Calculated properties

| Formula | Space group | System | Theory | Remark | Result | lab value |
|---|---|---|---|---|---|---|
| Sr5S4Se | C2/m, No. 12 | - | DFT (r2SCAN) | - | volume 28.2 Å3/atom | - |
| Ba2Pd2Si3Ge3 | C2, No. 5 | - | DFT (PBEsol) | - | mass density 6.508 g/cm3; mean nearest-neighbour distance 2.655 Å; lattice constant a 6.329 Å; cell parameter along the b axis 10.08 Å; lattice parameter c 6.315 Å; angle between the a and c axes of the conventional cell 90.60 ° | - |
| GaVO4 | F-43m, No. 216 | - | DFT (r2SCAN) | - | lowest ω_opt(Γ) (< 0 if imaginary) -58.65 cm⁻¹ | - |
| Ca4Zn3HgAs4 | P1, No. 1 | - | DFT (r2SCAN) | - | directional harmonic mean hole mass ⟨1/mh*⟩⁻¹ 0.584 m_0; ω_max(Γ) of the simulation cell 223.2 cm⁻¹; alloy formation enthalpy from the C2/m parent compounds CaZnAs and CaHgAs -8.381 meV/atom | - |
| SnGe2Si5 | P-42m, No. 111 | uniaxially strained by +2% along [001] | DFT (PBEsol) | - | E_strain 2.749 meV/atom; uniaxial tensile stress (negative in compression) 2.049 GPa | - |
| CaLaPtCu | Amm2, No. 38 | - | DFT (PBEsol) | - | bulk modulus B 63 GPa | - |
| RaGa2H6 | R3m, No. 160 | - | DFT (PBEsol) | doubtful | directional harmonic mean hole mass ⟨1/mh*⟩⁻¹ 1.100 m_0 | - |
| BaEu4Sc | P4/mmm, No. 123 | - | PET-OMat-S (machine-learned potential) | - | ΔEf 0.08 eV per atom | - |
| Hf2TiSe4S2 | C2/m | - | MACE-MPA-0+D3(BJ) (machine-learned potential) | - | bulk modulus B 43 GPa | - |
| Sc2AlIn | Fm-3m, No. 225 | - | DFT (PBEsol) | - | volume 20.2 Å3/atom | - |
| K2Be2PAs | P-6m2, No. 187 | - | DFT (PBEsol) | - | directional harmonic mean hole mass ⟨1/mh*⟩⁻¹ 0.358 m_0; GH 34.35 GPa; modulus of elasticity (Hill average) 82.18 GPa; C11 131.1 GPa; C12 30.09 GPa | - |
| PbZn3Se2Te2 | Amm2 | - | DFT (PBEsol) | - | calculated band gap 0.73 eV | - |
| VIr2Zn | P4/mmm, No. 123 | - | hybrid DFT (HSE06) | - | lowest ω_opt(Γ) (< 0 if imaginary) 73.94 cm⁻¹ | - |
| theta-Al2O3 | - | P = 4.5 GPa | DFT (r2SCAN) | - | calculated band gap 5.76 eV | Al2O3 (θ, C2/m) at ambient pressure: band gap = 7.4 eV |
| BePb2S3 | Immm, No. 71 | - | MACE-MPA-0 (machine-learned potential) | - | lowest ω_opt(Γ) (< 0 if imaginary) -280.6 cm⁻¹ | - |
| Sc3Bi2AgSe8 | R3m, No. 160 | - | DFT (PBEsol) | without LO-TO splitting | top zone-centre optical mode 281 cm⁻¹ | - |
| BeCd3S4 | I-42m, No. 121 | - | hybrid DFT (HSE06) | - | calculated smallest valence-to-conduction band gap at the same k-point 2.738 eV | - |
| KTlPb2Cl6 | R3, No. 146 | - | LAK | - | calculated band gap 3.67 eV | - |
| HgGaI4 | P-1, No. 2 | - | r2SCAN+D3(BJ) | - | volume 39.1 Å3/atom | - |
| Mo2Si3C5 | R3m, No. 160 | uniaxially strained by -1.5% along [0001] | PBEsol+DMFT | - | calculated band gap 0.00 eV | - |
| RbNaAg2Te2 | P-3m1, No. 164 | - | MACE-MPA-0 (machine-learned potential) | - | GH 12.88 GPa; modulus of elasticity (Hill average) 32.85 GPa; C11 63.00 GPa; C12 27.56 GPa; C13 13.20 GPa; C33 22.09 GPa | - |
| CsInS2 | C2/c | on the lattice of CsGaS2 | TASK | - | calculated smallest valence-to-conduction band gap at the same k-point 4.258 eV | - |
| Sr2Cd3O5 | Immm, No. 71 | - | mBEEF | doubtful: the gap is so narrow that the bands may be crossed or inverted | calculated smallest valence-to-conduction band gap at the same k-point 1.247 eV | - |
| Cu2FeCl4 | I-42m, No. 121 | - | BEEF-vdW | - | magnetization M 0.00 μ_B/atom | - |